First-principles data

When As<sub>2</sub>CoGe [Cmce, #64] is calculated with r²SCAN, the heat of formation is 0.11 eV atom⁻¹.
We ran HSE06 on Al<sub>3</sub>CaLuO<sub>7</sub> [P-1, #2] and found that its heat of formation is -3.22 eV atom⁻¹.
We ran r²SCAN on C<sub>7</sub>GeSi<sub>6</sub> [R3, #146] and found that its heat of formation is -0.20 eV atom⁻¹.
When MgSn2Sb2 [Cmc21] is calculated with r2SCAN+rVV10, the heat of formation is -0.03 eV atom⁻¹.
We ran r²SCAN on Hf5Zr4Pt18 [F-43m] and found that its heat of formation is -1.06 eV atom⁻¹.
When Ir<sub>8</sub>K<sub>15</sub>O<sub>30</sub>Sc<sub>7</sub> [Cm, #8] is calculated with HSE06, the heat of formation is -1.84 eV atom⁻¹.
When CrO<sub>56</sub>S<sub>7</sub>Te<sub>16</sub> [Pm, #6] is calculated with r2SCAN+rVV10, the heat of formation is -1.29 eV atom⁻¹.
When Ag<sub>2</sub>N<sub>2</sub>Ti<sub>3</sub> [R-3m, #166] is calculated with r²SCAN, the heat of formation is -1.12 eV atom⁻¹.
When GaSi<sub>7</sub>Te<sub>2</sub> [Cmc2<sub>1</sub>, #36] is calculated with r2SCAN+D4, the heat of formation is -0.05 eV atom⁻¹.
We ran r²SCAN on Cd<sub>11</sub>GdNO<sub>7</sub>S<sub>4</sub> [P1, #1] and found that its heat of formation is -1.06 eV atom⁻¹.
When O<sub>15</sub>Sr<sub>5</sub>Ta<sub>4</sub> [P-3c1, #165] is calculated with r²SCAN, the heat of formation is -3.33 eV atom⁻¹.
We ran HSE06 on BaAu2O4 [Cmmm] and found that its heat of formation is -0.95 eV atom⁻¹.
We ran r2SCAN+rVV10 on Al<sub>2</sub>CsGaGeIr<sub>4</sub> [P4/nmm, #129] and found that its heat of formation is -0.63 eV atom⁻¹.
We ran r²SCAN on GeNiY [I4<sub>1</sub>md, #109] and found that its heat of formation is -0.81 eV atom⁻¹.
We ran r2SCAN+U+rVV10 on LiBa6CaLa6NiW6O36 [P1] and found that its heat of formation is -3.03 eV atom⁻¹.
When CuGe<sub>2</sub>Ni<sub>7</sub>Si<sub>2</sub> [P-62m, #189] is calculated with r²SCAN, the heat of formation is -0.36 eV atom⁻¹.